First-principles data

We ran r2SCAN on BeZn4S2Se3 [No. 160] and found that its conduction-band effective mass is 0.17 m0.
We ran N12 on MgZnSi2Sb3P [No. 1] and found that its hole effective mass (harmonic mean over directions) is 0.180 m0 and its excess enthalpy over a mechanical mixture of I-4 MgZnSi2P4 and I-4 MgZnSi2Sb4 is 25.21 meV per atom.
When Ti2W3N5 [No. 187] is calculated with r2SCAN, the unit-cell edge length a is 2.865 Å, the length of lattice vector c is 14.01 Å, the mass density is 11.96 g/cc and the mean nearest-neighbor separation is 2.149 Å.
When GaAl5N5As [No. 8] is calculated with r2SCAN, the formation energy per atom is -1.08 eV/atom.
We ran EV93 on Mg7CdO8 [Cmmm] (on the lattice of Mg7ZnO8) and found that its calculated smallest valence-to-conduction band gap at the same k-point is 4.242 eV.
We ran MACE-MPA-0 (machine-learned potential) on LiCo2GaO4 [I-42m] (remark: not the ground state) and found that its c44 is 72.53 GPa and its ν_H is 0.315.
When NbZrCN [No. 160] is calculated with HSE06, the formation energy per atom is -1.21 eV/atom.
When AuAgIn3Sn [No. 25] (P = 4.5 GPa) is calculated with r2SCAN, the density of electronic states g(E) within roughly 0.2 eV on either side of the Fermi level is 0.340 states/eV per atom.
We ran HSE06 on Y2ZnIn [No. 123] and found that its V/N is 24.7 A^3/atom.
We ran MACE-MPA-0 (machine-learned potential) on PtZn2Al [P4/mmm] and found that its formation energy per atom is -0.42 eV/atom.
We ran DD-r²SCANH on ZrRuBr6 [No. 157] (in the ZrRuI6 lattice) and found that its calculated VBM–CBM gap is 3.94 eV.
We ran MACE-MPA-0 (machine-learned potential) on BaAl2SiSe6 [No. 1] (+1.2% equibiaxial strain in (010)) (remark: without LO-TO splitting) and found that its highest-frequency Γ mode without LO–TO splitting is 403 cm-1.
When Ta3MoSi2 [Cmmm] is calculated with PBEsol, the softest optical mode frequency at q = 0 (negative if unstable) is 77.88 cm-1.
When ordered InP0.75As0.25 [No. 156] (ε = +2.4% along [0001], all other strain components zero) is calculated with GFN1-xTB (tight binding), the total energy per atom referenced to zero strain is 5.486 meV per atom and the σ (uniaxial, tension positive) is 2.681 GPa.
When Hf3Si2 [No. 127] (-2% equibiaxial strain in (110)) is calculated with HSE03, the V/N is 17.6 A^3/atom.
We ran r2SCAN on Li5CuO4 [No. 12] and found that its conduction-band effective mass is 1.18 m0.
When Li2AlRhO4 [P2/m] is calculated with PBEsol, the formation energy per atom is -2.03 eV/atom.
When Li2BeSnSe4 [No. 82] is calculated with PET-OMAD-S (machine-learned potential), the V/N is 22.6 A^3/atom.
When Ga3BP4 [No. 160] ([0001] axis strained uniaxially by -2%) is calculated with PBEsol (remark: doubtful), the one-third of the trace of the high-frequency dielectric tensor is 10.70 and the n_avg (long-wavelength limit, mean over directions) is 3.272.
We ran SevenNet-0 (machine-learned potential) on Cs3Au2I [No. 123] and found that its softest optical mode frequency at q = 0 (negative if unstable) is 11.63 cm-1.
When LiSnAs [No. 186] is calculated with PET-MAD-S 1.6 (machine-learned potential), the softest optical mode frequency at q = 0 (negative if unstable) is 54.21 cm-1.
When PbNb2O6 [No. 12] (+3% equibiaxial strain in (001)) is calculated with PBEsol, the total energy per atom referenced to zero strain is 15.49 meV per atom and the average in-plane normal stress (+ tensile, − compressive) is 5.537 GPa.
We ran r2SCAN on Mg2CdSc6In3 [No. 12] and found that its average distance from Mg to its 12 nearest neighbors is 3.166 Å and its average distance from Cd to its 12 nearest neighbors is 3.163 Å.
When W2MoCr [No. 225] is calculated with PBEsol, the density of electronic states g(E) within roughly 0.2 eV on either side of the Fermi level is 0.508 states/eV per atom, the ⟨v_F⟩ is 3.987 10⁵ m/s, the arithmetic mean of the Voigt and Reuss shear moduli is 141.6 GPa, the Hill-averaged Young's modulus is 367.0 GPa, the c11 is 531.3 GPa and the c12 is 184.6 GPa.